Simulation summary

## the gas-phase ligand exchange Pt(MeCp)(CH3)3 + GeH4 → PtH(MeCp)(CH3)2 + GeH3CH3
ωB97X-D3(BJ) results
Pt–C bond distance (reacting bond, first reactant): 2.05 Å
Mayer bond order (MBO) of the reactive Pt–C bond in the first reactant: 0.95
Pt Hirshfeld charge (first reactant): 0.49 e
internuclear distance of the reacting Ge–H bond in the second reactant: 1.53 Å
second-reactant Mayer bond order for the Ge–H bond that undergoes reaction: 0.96
Hirshfeld charge of the germanium atom in the second reactant: 0.24 e

## transition state of the gas-phase protolysis Pt(CH3)CpCl2 + HCl → PtCpCl3 + CH4, singlet reaction channel
ωB97X-D3(BJ) results
r(Pt–C) for the bond being broken: 2.83 Å
Pt-C Mayer bond order (breaking bond): 0.22
r(H–Cl) for the bond being broken: 2.62 Å
H-Cl Mayer bond order (breaking bond): 0.03
length of the developing platinum–chlorine bond: 3.64 Å
Mayer bond order between the bond-forming Pt and Cl atoms: 0.16